DFT (LDA) predicts that YCl (R-3m) (remark: doubtful: a missing or small moment may come from starting with too little spin, or none) has a D(E) averaged from about 0.2 eV below to about 0.2 eV above EF of 1.824 states/eV per atom and a ⟨vF⟩ of 0.768 10⁵ m/s. GW (G₀W₀@r2SCAN) predicts that K2YBiS4 (P2/m) (+1.5% uniaxial strain along [100]) has a theoretical minimum direct energy gap of 3.420 eV. PET-OMAD-S (machine-learned potential) gives Al₂GaBAs₄ (P3m1) (on the lattice of GaAl2BP4) a lowest optical phonon frequency at Γ (imaginary shown as negative) of 20.69 cm-1. MS-B86bl gives FeCrB₂ (Amm2) a D(E) averaged from about 0.2 eV below to about 0.2 eV above EF of 0.365 states/eV per atom, a ⟨vF⟩ of 3.455 10⁵ m/s, an electron spin polarization in an energy window around EF of -21.54 % and a highest spin magnetic moment among all atomic sites of 1.804 Bohr magnetons. DFT (r2SCAN) predicts that AlSrO₃ (Pm3̄m) has a length of lattice vector a of 3.797 Å, a crystallographic density Dx of 4.931 g/cm³, a nearest-neighbor distance averaged over all atoms of 2.056 Å, a minimum first-shell distance around Al of 1.899 Å and a maximum first-shell Al–neighbour separation r_max of 1.899 Å. PBEsol+DMFT gives CuMn₃ (Pm3̄m) a maximum long-time d-shell magnetic moment in the paramagnetic phase of 1.397 Bohr magnetons, a maximum equal-time d-shell moment of 2.414 Bohr magnetons and a quasiparticle mass enhancement 1/Z of 3.030. DFT (PBEsol) gives Dy₂AsO₂ (I4/mmm) a heat of formation of -2.64 eV atom⁻¹. hybrid DFT (HSE06) gives AlTiRu (I4mm) a cell volume per atom of 14.5 Å³/atom. DFT (r2SCAN) gives ZnCaO₂ (Cmcm) an electron effective mass of 0.37 m_e. hybrid DFT (HSE06) gives InGaNSb (Pmn21) a heat of formation of 0.09 eV atom⁻¹. PET-MAD-S 1.6 (machine-learned potential) predicts that ordered In₀.₅Al₀.₂₅Ga₀.₂₅S (I4̄2m) has a B0 of 38 GPa. AM05 gives ordered PtGe₀.₅Si₀.₅ (Pmn2₁) a heat of formation of -0.62 eV atom⁻¹. DFT (PBEsol) predicts that RuCdF₆ (R3̄) (remark: doubtful: two programs disagree under PBEsol) has a cell volume per atom of 14.2 Å³/atom. DFT (PBEsol) predicts that Nb₆C₂ON₃ (Cm) (-2.4% biaxial strain in the (001) plane) has a lowest optical phonon frequency at Γ (imaginary shown as negative) of 186.4 cm-1. DFT (r2SCAN) predicts that LaMg₂S₃ (P3̄m1) has a cell volume per atom of 20.3 Å³/atom. Stillinger-Weber (force field) gives ordered Cd₀.₂Hg₀.₄Zn₀.₄S (Imm2) (remark: without LO-TO splitting) a highest-frequency Γ mode without LO–TO splitting of 449 cm-1. r2SCANh gives MoMgSrCaO₆ (F4̄3m) a theoretical Eg of 3.21 eV. MGGAC gives BiYS₂Se (P2/m) an electron effective mass of 0.36 m_e. DFT (r2SCAN) predicts that V₂Ag₂MgBaO₈ (P3̄) (+0.75% uniaxial strain along [1-100]) has a lowest optical phonon frequency at Γ (imaginary shown as negative) of 48.98 cm-1. MACE-MPA-0 (machine-learned potential) gives Mn₃Ti₂Gd (P4/mmm) (remark: not the ground state; without LO-TO splitting) a highest-frequency Γ mode without LO–TO splitting of 210 cm-1. hybrid DFT (HSE06) predicts that HfCu3S4 (I-42m) (on the lattice of TiCu3S4) has a theoretical Eg of 0.00 eV. PBEsol+D3(BJ) gives AgSnSb (F-43m) (+2.25% uniaxial strain along [001]) an E(ε) − E(0) of 1.594 meV/atom and a uniaxial stress (+ tensile, − compressive) of 1.217 GPa. MS0 predicts that PdRuO₄ (Cmmm) has a D(E) averaged from about 0.4 eV below to about 0.4 eV above EF of 0.526 states/eV per atom. MS1 gives RbF₂ (I4/mmm) a D(E) averaged from about 0.2 eV below to about 0.2 eV above EF of 1.561 states/eV per atom and a ⟨vF⟩ of 0.881 10⁵ m/s.